Computed values

Calculations on P(O) in monoclinic HfO2 (on the O site with 3 Hf neighbours at a mean 2.08 Å, net spin 0 μB at charge +1 and 1 μB at charge 0) with DD-r2SCAN (remark: it has rearranged away from the named sites; a lower electronic state was found; one charge is never the lowest (negative U); the host also self-traps holes; such values missed their lab check) yield a vertical photoluminescence energy for hole capture at charge 0 of 1.80 eV and an optical ionization energy (vertical) for hole detrapping from charge +1 of 5.99 eV.